Calculations on GaP (F-43m) at 6.25% Si occupancy of the P site (1.5×10²¹ Si atoms per cm³) (non-SOC calculation, ordered array of neutral impurities, host at its undoped r2SCAN lattice constants) with HSE06 on r2SCAN geometries (remark: not checked against measurements) yield a depth of E<sub>F</sub> below the valence-band edge for rigid undoped-host bands with the same hole count of 0.341 eV and a D(E<sub>F</sub>) for rigid bands of the pure host at matched hole density of 7.1e+21 per eV per cm³.
With HSE06 on r2SCAN geometries, we obtain for Ca-doped GaAs (F-43m, 6.9×10²⁰ cm⁻³, 3.12% of Ga sites substituted) (non-SOC calculation, ordered array of neutral impurities, host at its undoped r2SCAN lattice constants) (remark: not checked against measurements) an ε<sub>v</sub> − ε<sub>F</sub> of 0.175 eV and a conduction band edge energy measured from the Fermi level of 1.450 eV.